Simulation summary

| formula | symmetry | system | theory | remark | result |
|---|---|---|---|---|---|
| C3 Hf1 Ti2 (100) | I4/mmm | 9.4 Å thick film | r2SCAN meta-GGA | - | DOS within ~0.2 eV of E_F 0.297 states/eV per atom |
| Cu2 Ga1 La1 Sn1 (100) | P4/nmm | 10.9 Å thick film | r2SCAN+SOC | - | DOS within ~0.2 eV of E_F 0.581 states/eV per atom |
| Au2 Co3 Ta2 | R3̄m | - | DFT (PBEsol) | - | DOS within ~0.2 eV of E_F 0.792 states/eV per atom; G_VRH 58.82 GPa; E_VRH 161.0 GPa; elastic stiffness constant C11 307.5 GPa; elastic stiffness constant C12 217.0 GPa; elastic stiffness constant C13 126.5 GPa |
| As5 Cu6 Sr2 (101) | I4/mmm | 8.2 Å thick film | rev-vdW-DF2 | doubtful: the cells may differ in a second way, such as a distortion that only some of them made, so their differences needn't come from the stated change | DOS within ~0.2 eV of E_F 0.395 states/eV per atom |